Computed values

Formula	Space group	Theory	Elastic shear modulus [GPa]	Young's modulus E [GPa]
VAlB4	P6/mmm	DFT (r2SCAN)	183	431